DFT results

We ran HSE06+BSE on Mg3PBrI2 in Pm and found that its n(589 nm) with excitonic effects is 2.365.
We ran PET-OMat-S+D3(BJ) (machine-learned potential) on ordered YClI0.5Br1.5 in P1 and found that its Hill-averaged shear modulus G_H is 5.03 GPa, its E_Hill is 12.97 GPa, its highest zone-center phonon frequency of the computed cell is 255.0 cm-1, its mixing enthalpy with respect to C2/m YClBr2 and C2/m YClI2 is 2.630 meV/atom and its polycrystalline Poisson's ratio ν (Hill average) is 0.288.
When Mg3STe2 in Imm2 is calculated with PET-OMAD-S (machine-learned potential) (remark: without LO-TO splitting), the highest optical phonon frequency at Γ is 326 cm-1.
We ran PBEsol on Ta2CrRu in P4/mmm and found that its frequency of the lowest Γ-point optical mode (negative values denote imaginary frequencies) is 99.53 cm-1.
When ordered Mg0.6Zn0.4O in R-3m (pressure: 6 GPa) is calculated with PBEsol, the average volume per atom is 9 Å^3/atom.
We ran PBEsol on Mo2WAl in P4/mmm and found that its calculated VBM–CBM gap is 0.0 eV.
When In2SrF4 in I4/mmm is calculated with rVV10, the bulk modulus is 30 GPa.
We ran PBEsol on HfZrCu4 in F-43m and found that its ΔE_f is -0.1 eV atom⁻¹.
We ran MACE-MPA-0 (machine-learned potential) on Zr8Pt2AgAu in I4/mmm (-2.4% biaxial strain in (100), no Poisson relaxation) and found that its E_strain is 24.48 meV/atom and its mean in-plane stress σ_∥ (positive = tensile) is -8.780 GPa.
We ran r²SCAN on Al2B3N4P in Imm2 and found that its ΔE_f is -0.9 eV atom⁻¹.
When ordered WSe1.25S0.25Te0.5 in Cm is calculated with rVV10, the Hill-averaged shear modulus G_H is 31.96 GPa, the E_Hill is 78.39 GPa, the highest zone-center phonon frequency of the computed cell is 363.9 cm-1, the mixing enthalpy with respect to Imm2 W2S3Te and Imm2 W2Se3Te is 4.641 meV/atom and the polycrystalline Poisson's ratio ν (Hill average) is 0.227.
When Tl2HSeBr in P2_1/m is calculated with evGW0@PBEsol, the calculated VBM–CBM gap is 2.6 eV.
We ran HISS+SOC on K2NaInI4 in P2/m (+0.75% uniaxial deformation along [010]) and found that its calculated lowest direct bandgap is 3.657 eV.
We ran PBEsol on La5ScO9 in Cm and found that its highest zone-center phonon frequency of the computed cell is 598.5 cm-1.
When CuZnSb in Cmcm (on the lattice of CuZnBi) is calculated with optB88-vdW, the DOS within ~0.2 eV of E_F is 0.293 states/eV per atom.
We ran PBEsol on chalcopyrite CuInSe2 in I-42d (-0.8% uniaxial strain along [110]) and found that its E_strain is 0.295 meV/atom and its tension-positive uniaxial stress is -0.499 GPa.
We ran HSE06 on orthorhombic barium disilicide in Pnma ((010) biaxial strain, ε = +0.8%) and found that its calculated VBM–CBM gap is 1.4 eV. In the lab, unstrained BaSi2 (orthorhombic BaSi2 type, Pnma) shows a band gap of 1.3 eV (300 K, indirect).
We ran r²SCAN on Cu2TlAlS4 in I-42m and found that its ΔE_f is -0.7 eV atom⁻¹.
When ordered In0.5Ga0.5As0.25P0.5Sb0.25 in P2 is calculated with r²SCAN, the minimum distance from As to its nearest neighbors is 2.501 Å and the first-shell As bond distance (max.) is 2.623 Å.
We ran r²SCAN on RbKHgTe in F-43m and found that its average volume per atom is 38 Å^3/atom.
We ran PBEsol on Ti2Pt3 in C2/m (remark: without LO-TO splitting) and found that its highest optical phonon frequency at Γ is 285 cm-1.
We ran r2SCAN+SOC on TaAl5 in P4/mmm and found that its DOS within ~0.2 eV of E_F is 0.542 states/eV per atom.
When B3P2N in P3m1 is calculated with r²SCAN, the ΔE_f is -0.4 eV atom⁻¹.
We ran MACE-MPA-0 (machine-learned potential) on Zr2Al in I4/mcm (+1.5% uniaxial deformation along [100]) and found that its average volume per atom is 21 Å^3/atom.